Computed values

According to one-shot HSE06 on r2SCAN+rVV10 orbitals and geometries, the 5-cation-layer brookite TiO2(010) slab in vacuum (9.2 x 5.4 x 5.1 Å reference cell for hkl, uncovered surfaces) (remark: not checked against measurements; these methods wrongly put other TiO2 phases below rutile) has an energy above the bulk P42/mnm rutile phase of 222.9 meV per cation and a parent-crystal energy referenced to the bulk P42/mnm rutile phase of -42.7 meV per cation.